First-principles data

BEEF-vdW run on TiCu4 (001) surface (Pnma), thickness t = 19.2 Å finished: work function = 4.92 eV
DFT-HSE06 run on FeCoSb4 (P2/m), (110) surface, 8.4 Å film (remark: doubtful) finished: work function = 4.58 eV
DFT-PBEsol run on NaHoS2 (R-3m), (10-10) surface, 4.5 Å film (remark: not the ground state) finished: work function = 4.53 eV
PBEsol+D3(BJ) run on U2W (100) surface (I4/mmm), thickness t = 5.1 Å finished: work function = 3.31 eV
DFT-r2SCAN run on Ir2CoZn (110) surface (P4mm), thickness t = 3.8 Å (remark: doubtful) finished: work function = 4.89 eV
DFT-r2SCAN run on Sc5Pt4Ga (110) surface (P4/mmm), thickness t = 7.0 Å finished: work function = 3.82 eV
HSE12s run on AuCrTe2 (10-10) surface (R-3m), thickness t = 10.3 Å (remark: doubtful: this k-mesh is coarse for a metal) finished: work function = 5.09 eV
DFT-PBEsol run on MgZr2Au3, (101) thin film, ~12 Å slab cut parallel to the {301} planes of the tetragonal parent structure finished: work function = 4.03 eV
HISS run on Ti8ZnSb2 (001) surface (C2/m), thickness t = 19.1 Å finished: work function = 3.81 eV
DFT-r2SCAN run on ZrCo6Si6 (10-11) surface (P6/mmm), thickness t = 11.0 Å finished: work function = 5.01 eV
DFT-HSE06 run on Ta8Pd (100) surface (I4/mmm), thickness t = 19.3 Å finished: work function = 3.82 eV
DFT-r2SCAN run on Ag3O4, (010) thin film, t ≈ 9 Å, outermost O atoms replaced with S finished: work function = 5.89 eV
MS-B86bl run on Zr2NbIn, (110) thin film, with a thickness of about 12 Å finished: work function = 4.11 eV
DFT-HSE06 run on Mo4BSi (P4/mcc), (101) surface, 5.5 Å film finished: work function = 4.17 eV
optB88-vdW run on Hf2Se (0001) surface (P6_3/mmc), thickness t = 12.2 Å finished: work function = 4.36 eV
DFT-HSE06 run on Mo (Pm-3n), (001) surface, 3.1 Å film finished: work function = 4.22 eV; vs observed: Mo (bcc, Im-3m): work function 4.53 eV (single crystal, (001) face)
rVV10 run on TiCo2Se3 (P2_1/m), freestanding sheet, layer count 1 finished: work function = 5.04 eV
DFT-HSE06 run on La2NiAl4Ge2 (100) surface (I4/mmm), thickness t = 8.5 Å finished: work function = 3.51 eV
DFT-r2SCAN run on Nb2CN (P-6m2), (11-20) surface, 4.5 Å film finished: work function = 3.95 eV
DFT-r2SCAN run on ZrPd2In, (110) film, about 9 Å thick, with Mg for the outermost In finished: work function = 3.85 eV
DFT-HSE06 run on TaAgS2 (P63/mmc), (10-10) surface, 5.7 Å film (remark: doubtful) finished: work function = 4.49 eV
DFT-HSE06 run on LaYRuCu, (110) film, about 7 Å thick, with Ni for the outermost Cu finished: work function = 3.14 eV
DFT-r2SCAN run on YPtAg2 (100) surface (I4/mmm), thickness t = 8.0 Å finished: work function = 3.85 eV
HISS run on Ca2AlSi, (010) thin film, thickness t ≈ 11 Å (ordered-cell indices), Zr substitution at the outermost Ca sites finished: work function = 4.14 eV
DFT-PBEsol run on TaNb2W2Mo, (100) film, about 10 Å thick (on the ordered crystal's own axes), with Co for the outermost Mo finished: work function = 3.89 eV
DFT-r2SCAN run on RuCoNi2 (10-10) surface (R-3m), thickness t = 6.6 Å (remark: doubtful) finished: work function = 4.64 eV
DFT-HSE06 run on TaV5W6, (001) thin film, approximately 13 Å thick, {110} in cubic notation, with hafnium replacing the outermost vanadium finished: work function = 4.94 eV
HSE06+D3(BJ) run on PtSnV2Se8 (C2/m), freestanding sheet, 2L (remark: doubtful: the cells may differ in a second way, such as a distortion that only some of them made, so their differences needn't come from the stated change) finished: work function = 5.94 eV
vdW-DF-C09 run on TaIrZn2 (100) surface (I-4m2), thickness t = 8.3 Å finished: work function = 4.17 eV
HSEsol run on Y2AgSe (110) surface (Cmcm), thickness t = 3.9 Å finished: work function = 2.94 eV
DFT-HSE06 run on Mn3B4 (Immm), (100) surface, 4.4 Å film (remark: doubtful) finished: work function = 4.25 eV
r²SCAN+D3(BJ) run on BaIrSnGe (100) surface (P4/nmm), thickness t = 6.3 Å finished: work function = 2.76 eV